{"formula": "GdYS2F2", "sg": "P4mm", "xc": "r2SCAN", "main component V_zz of the EFG tensor at F [×10²¹ V/m²]": 1.53, "quadrupole asymmetry parameter for fluorine": 0.57}